Compound	Case	Theory	Remark	Result
monoclinic (P21/c) HfO2 with Ti on 12.5% of the cation sites	stress-free, one quasi-random Hf28Ti4O64 cell	HSE06 on r2SCAN+rVV10 geometries	not checked against measurements	highest filled level relative to the polar Pca21 phase's (aligned at the anions) 0.04 eV; lowest empty level relative to the polar Pca21 phase's (aligned at the anions) 0.05 eV
gaseous SnH(OMe)2⁻	singlet, anion of: hydridodimethoxotin	ωB97X-D3(BJ)	-	Hirshfeld charge on the Sn atom 0.08 e; Hirshfeld charge on the lone H on the central Sn -0.19 e; Hirshfeld charge on each methoxo ligand -0.45 e
water-induced Si–O bond scission in aqueous Si(OSiH₃)(OH)₂-OSiH₃ (a molecular model of SiO₂)	3 further explicit waters, in pure water, an alternative to the lowest path found, associative path	ωB97M-V/C-PCM//B3LYP-D4	this method missed its lab check	Gibbs energy barrier at 25 °C (largest rise from the reactants or any minimum reached first) 103.3 kJ/mol
low quartz (silica)	Si-site Fe (FeSi), in its lowest form at each charge	HSE06	the supercell may bias an open shell's anisotropy; not checked against measurements	slope of the formation energy with tensile biaxial strain in the (001) plane (charge 0) -13 meV/%; slope of the formation energy with tensile strain under uniaxial stress along [100] (charge 0, minimum over orientations) -14 meV/%; slope of the formation energy with tensile strain under uniaxial stress along [100] (charge 0, maximum over orientations) 9 meV/%